{"compound": "Cs2Se3", "space_group": "No. 36", "system": "hole carriers", "method": "HSE06 + spin-orbit coupling", "absolute Seebeck coefficient S(T = 600 K) at doping level N = 1e+18 cm⁻³ [uV/K]": 749, "absolute Seebeck coefficient S(T = 600 K) at doping level N = 1e+19 cm⁻³ [uV/K]": 551, "absolute Seebeck coefficient S(T = 600 K) at doping level N = 1e+20 cm⁻³ [uV/K]": 353, "absolute Seebeck coefficient S(T = 600 K) at doping level N = 1e+21 cm⁻³ [uV/K]": 157}
{"compound": "Bi2GeO5", "space_group": "No. 36", "system": "hole carriers", "method": "r2SCAN + spin-orbit coupling", "absolute Seebeck coefficient S(T = 600 K) at doping level N = 1e+18 cm⁻³ [uV/K]": 735, "absolute Seebeck coefficient S(T = 600 K) at doping level N = 1e+19 cm⁻³ [uV/K]": 537, "absolute Seebeck coefficient S(T = 600 K) at doping level N = 1e+20 cm⁻³ [uV/K]": 342, "absolute Seebeck coefficient S(T = 600 K) at doping level N = 1e+21 cm⁻³ [uV/K]": 167}
{"compound": "InAlO3", "space_group": "No. 148", "system": "conduction electrons", "method": "HSE06 + spin-orbit coupling", "absolute Seebeck coefficient S(T = 600 K) at doping level N = 1e+18 cm⁻³ [uV/K]": -433, "absolute Seebeck coefficient S(T = 600 K) at doping level N = 1e+19 cm⁻³ [uV/K]": -240, "absolute Seebeck coefficient S(T = 600 K) at doping level N = 1e+20 cm⁻³ [uV/K]": -85}
{"compound": "La3CuSiSe7", "space_group": "No. 173", "system": "conduction electrons", "method": "HSE06 + spin-orbit coupling", "absolute Seebeck coefficient S(T = 600 K) at doping level N = 1e+18 cm⁻³ [uV/K]": -581, "absolute Seebeck coefficient S(T = 600 K) at doping level N = 1e+19 cm⁻³ [uV/K]": -383, "absolute Seebeck coefficient S(T = 600 K) at doping level N = 1e+20 cm⁻³ [uV/K]": -191, "absolute Seebeck coefficient S(T = 600 K) at doping level N = 1e+21 cm⁻³ [uV/K]": -26}
{"compound": "CaGeN2", "space_group": "I-42d", "system": "holes", "method": "HSE06 + spin-orbit coupling", "absolute Seebeck coefficient S(T = 600 K) at doping level N = 1e+18 cm⁻³ [uV/K]": 596, "absolute Seebeck coefficient S(T = 600 K) at doping level N = 1e+19 cm⁻³ [uV/K]": 398, "absolute Seebeck coefficient S(T = 600 K) at doping level N = 1e+20 cm⁻³ [uV/K]": 212, "absolute Seebeck coefficient S(T = 600 K) at doping level N = 1e+21 cm⁻³ [uV/K]": 97}
{"compound": "Ba2TeSe2", "space_group": "No. 139", "system": "hole carriers", "method": "HSE06 + spin-orbit coupling", "absolute Seebeck coefficient S(T = 600 K) at doping level N = 1e+18 cm⁻³ [uV/K]": 673, "absolute Seebeck coefficient S(T = 600 K) at doping level N = 1e+19 cm⁻³ [uV/K]": 476, "absolute Seebeck coefficient S(T = 600 K) at doping level N = 1e+20 cm⁻³ [uV/K]": 288, "absolute Seebeck coefficient S(T = 600 K) at doping level N = 1e+21 cm⁻³ [uV/K]": 110}
{"compound": "rhombohedral ErOF", "system": "hole carriers", "method": "r2SCAN + spin-orbit coupling", "absolute Seebeck coefficient S(T = 600 K) at doping level N = 1e+18 cm⁻³ [uV/K]": 783, "absolute Seebeck coefficient S(T = 600 K) at doping level N = 1e+19 cm⁻³ [uV/K]": 585, "absolute Seebeck coefficient S(T = 600 K) at doping level N = 1e+20 cm⁻³ [uV/K]": 386, "absolute Seebeck coefficient S(T = 600 K) at doping level N = 1e+21 cm⁻³ [uV/K]": 189}
{"compound": "Ca6TeSe5", "space_group": "No. 12", "system": "conduction electrons", "method": "r2SCAN + spin-orbit coupling", "absolute Seebeck coefficient S(T = 600 K) at doping level N = 1e+18 cm⁻³ [uV/K]": -584, "absolute Seebeck coefficient S(T = 600 K) at doping level N = 1e+19 cm⁻³ [uV/K]": -387, "absolute Seebeck coefficient S(T = 600 K) at doping level N = 1e+20 cm⁻³ [uV/K]": -197, "absolute Seebeck coefficient S(T = 600 K) at doping level N = 1e+21 cm⁻³ [uV/K]": -57}
{"compound": "Na2PdH4", "space_group": "No. 139", "system": "hole carriers", "method": "r2SCAN + spin-orbit coupling", "absolute Seebeck coefficient S(T = 600 K) at doping level N = 1e+18 cm⁻³ [uV/K]": 752, "absolute Seebeck coefficient S(T = 600 K) at doping level N = 1e+19 cm⁻³ [uV/K]": 554, "absolute Seebeck coefficient S(T = 600 K) at doping level N = 1e+20 cm⁻³ [uV/K]": 356, "absolute Seebeck coefficient S(T = 600 K) at doping level N = 1e+21 cm⁻³ [uV/K]": 167}
{"compound": "SrS", "space_group": "Pm-3m", "system": "electrons", "method": "r2SCAN + spin-orbit coupling", "absolute Seebeck coefficient S(T = 600 K) at doping level N = 1e+18 cm⁻³ [uV/K]": -572, "absolute Seebeck coefficient S(T = 600 K) at doping level N = 1e+19 cm⁻³ [uV/K]": -375, "absolute Seebeck coefficient S(T = 600 K) at doping level N = 1e+20 cm⁻³ [uV/K]": -193, "absolute Seebeck coefficient S(T = 600 K) at doping level N = 1e+21 cm⁻³ [uV/K]": -81}
{"compound": "Sr2PdTiO6", "space_group": "No. 87", "system": "hole carriers", "method": "r2SCAN + spin-orbit coupling", "remark": "The undoped crystal's own electrons and holes change the coefficient by 10 μV/K or more up to 10¹⁸ per cm³ at 600 K and up to 10¹⁹ at 900 K, and the second set's often at heavier doping and lower temperature too. Those values, of which some even have their sign reversed, hang on the gap, and on giving electrons and holes the same relaxation time. r2SCAN usually makes a gap too narrow. HSE06 gives these bands a gap of 2.27 eV", "absolute Seebeck coefficient S(T = 600 K) at doping level N = 1e+18 cm⁻³ [uV/K]": 823, "absolute Seebeck coefficient S(T = 600 K) at doping level N = 1e+19 cm⁻³ [uV/K]": 636, "absolute Seebeck coefficient S(T = 600 K) at doping level N = 1e+20 cm⁻³ [uV/K]": 438, "absolute Seebeck coefficient S(T = 600 K) at doping level N = 1e+21 cm⁻³ [uV/K]": 245}
{"compound": "Bi2Hg3S2Cl8", "space_group": "C2/m", "system": "holes", "method": "HSE06 + spin-orbit coupling", "absolute Seebeck coefficient S(T = 600 K) at doping level N = 1e+18 cm⁻³ [uV/K]": 717, "absolute Seebeck coefficient S(T = 600 K) at doping level N = 1e+19 cm⁻³ [uV/K]": 518, "absolute Seebeck coefficient S(T = 600 K) at doping level N = 1e+20 cm⁻³ [uV/K]": 320, "absolute Seebeck coefficient S(T = 600 K) at doping level N = 1e+21 cm⁻³ [uV/K]": 120}